DFT results

crystal	space group	system	theory	remark	result
HfTi3O8	Immm	+2.25% biaxial strain in the (001) plane	DFT-PBEsol	-	first-shell O bond distance (max.) 2.091 Å; strain along the (001) plane normal -0.751 %
SiO<sub>2</sub>	No. 70	+2.4% strain applied along the [001] axis	DFT-PBEsol	-	first-shell O bond distance (max.) 1.629 Å; avg. transverse strain ε<sub>T</sub> -0.971 %
Ta<sub>2</sub>O<sub>5</sub>	No. 65	+1.6% strain applied along the [100] axis	DFT-r2SCAN	-	first-shell O bond distance (max.) 2.190 Å; avg. transverse strain ε<sub>T</sub> -0.446 %
CsHSO4	P21/c, no. 14	(100) plane strained biaxially by -1.5%	DFT-PBE	-	first-shell O bond distance (max.) 1.547 Å; strain along the (100) plane normal 1.510 %
SrPbSiGeO<sub>6</sub>	No. 47	biaxial ε<sub>∥</sub> = -1.5%, (001) plane	DFT-PBEsol	-	first-shell O bond distance (max.) 1.922 Å; strain along the (001) plane normal 0.745 %
HfTi<sub>2</sub>VO<sub>8</sub>	No. 47	-1% strain applied along the [001] axis	DFT-PBEsol	-	first-shell O bond distance (max.) 2.054 Å; avg. transverse strain ε<sub>T</sub> 0.134 %
HfTiO<sub>4</sub>	No. 119	strained +2.25% in shear between [110] and [001]	DFT-PBE	-	first-shell O bond distance (max.) 2.150 Å
SnGeO4	Cmmm	+0.5% biaxial strain in the (001) plane	DFT-PBEsol	-	first-shell O bond distance (max.) 2.092 Å; strain along the (001) plane normal -0.346 %
CaCdS<sub>2</sub>O<sub>8</sub>	No. 38	-	DFT-PBEsol	-	first-shell O bond distance (max.) 1.493 Å
GdGa3O6	Cm	+2.4% biaxial strain in the (001) plane	DFT-PBE	-	first-shell O bond distance (max.) 2.333 Å; strain along the (001) plane normal -1.358 %
Ta<sub>2</sub>NbVO<sub>10</sub>	No. 6	P = 4.5 GPa	DFT-r2SCAN	-	first-shell O bond distance (max.) 2.198 Å; change in cell volume -2.340 %
goethite (HFeO<sub>2</sub>)	-	-	DFT-PBE	not the ground state	first-shell O bond distance (max.) 2.005 Å
WNbO<sub>4</sub>	No. 65	-1% strain applied along the [010] axis	DFT-PBEsol	-	first-shell O bond distance (max.) 2.064 Å; avg. transverse strain ε<sub>T</sub> 0.205 %
TaNbO<sub>5</sub>	No. 31	+1.5% strain applied along the [001] axis	DFT-r2SCAN	-	first-shell O bond distance (max.) 2.265 Å; avg. transverse strain ε<sub>T</sub> -0.502 %
monoclinic WO<sub>3</sub>	No. 14	biaxial ε<sub>∥</sub> = +4.5%, (001) plane	DFT-PBE	-	first-shell O bond distance (max.) 2.175 Å; strain along the (001) plane normal -4.760 %
PVO4	Cmmm	-1.2% biaxial strain in the (001) plane	DFT-PBEsol	-	first-shell O bond distance (max.) 1.757 Å; strain along the (001) plane normal 0.901 %
BaPbO2	Pma2	+1% uniaxial strain along [100]	rev-vdW-DF2	-	first-shell O bond distance (max.) 2.247 Å; avg. transverse strain ε<sub>T</sub> -0.275 %
AgCu7O4	C2/m	+1.5% biaxial strain in the (001) plane	DFT-PBEsol	-	first-shell O bond distance (max.) 1.852 Å; strain along the (001) plane normal -2.491 %
FeNiO2	C2/m	+1% biaxial strain in the (100) plane	DFT-PBE	-	first-shell O bond distance (max.) 2.159 Å; strain along the (100) plane normal -1.235 %
Li<sub>2</sub>MnSiO<sub>4</sub>	No. 42	biaxial ε<sub>∥</sub> = -1%, (100) plane	DFT-PBEsol	-	first-shell O bond distance (max.) 1.650 Å; strain along the (100) plane normal 0.754 %
NbTi3O8	Pmm2	+1.5% biaxial strain in the (100) plane	DFT-r2SCAN	-	first-shell O bond distance (max.) 2.070 Å; strain along the (100) plane normal -1.070 %
WMo<sub>3</sub>O<sub>12</sub>	No. 6	-1% strain applied along the [100] axis	rVV10	-	first-shell O bond distance (max.) 1.965 Å; avg. transverse strain ε<sub>T</sub> 0.325 %
Hf3Zr3O2	C2	-1% biaxial strain in the (001) plane	DFT-PBEsol	-	first-shell O bond distance (max.) 2.254 Å; strain along the (001) plane normal 0.798 %
HfWTi<sub>2</sub>O<sub>8</sub>	No. 65	-3% strain applied along the [100] axis	DFT-r2SCAN	-	first-shell O bond distance (max.) 2.099 Å; avg. transverse strain ε<sub>T</sub> 0.495 %